DFT results

We ran GGA-PBE on TiVO$_{4}$(1 0 0) surface (space group Cmmm, #65) (film 9.8 angstroms in thickness) and found that its net spin moment is 0.2 Bohr magnetons per atom. We ran HSEsol on the (100) surface of MnVO4 (space group Cmmm) (12.6 Å film) and found that its net spin moment is 0.7 Bohr magnetons per atom. We ran GGA-PBEsol on TaNb$_{2}$Co$_{3}$Ge$_{2}$Si (space group Amm2, #38) and found that its net spin moment is 0.1 Bohr magnetons per atom. We ran LDA on the (11$\bar{2}$0) facet of CoAl (cobalt aluminide) (space group R$\bar{3}$m, #166) (film 6.8 angstroms in thickness) and found that its net spin moment is 0.3 Bohr magnetons per atom.